DFT results

DFT (r2SCAN) predicts that FNaO4SZn [No. 15] has a theoretical least direct gap of 5.38 eV. DFT (r2SCAN) predicts that LiLuF4 [I41/a] has a mean on site force constant (Li) of 73 N/m, a mean on site force constant (Lu) of 287 N/m and a mean on site force constant (F) of 115 N/m. DFT (r2SCAN) predicts that KCr3S5 [C2/m] has a rms displacement along one axis at 298 K (K) of 0.137 Å, a rms displacement along one axis at 298 K (Cr) of 0.075 Å and a rms displacement along one axis at 298 K (S) of 0.081 Å. DFT (r2SCAN) gives caesium niobate [No. 14] (remark: without LO-TO splitting) a highest zone-center phonon frequency of 873 cm-1. DFT (r2SCAN) predicts that Al2Ba5Er2O13Zr [No. 194] has a bulk modulus of 114 GPa. r2SCAN+rVV10 and r2SCAN predicts that Ag2BaSe2SiTe2 [No. 5] has a strongest infrared line of 415 cm-1, a strongest infrared line's intensity of 321 km/mol, a total infrared intensity of 1429 km/mol and a highest polar longitudinal frequency of 426 cm-1. HSE06 with spin–orbit coupling gives BiInS4Zn [No. 74] a undoped conductivity over relaxation time (900 K) of 0.0063 ×10¹⁸ per Ω m s. r2SCAN+rVV10 predicts that Ga4MnSe8Zn [No. 5] (at 600 K) has a cubic forces at classical thermal displacements percent of harmonic of 27, a four phonon percent of heat carrying phonons scattering of 16 and a tunnelling percent of conductivity of 5.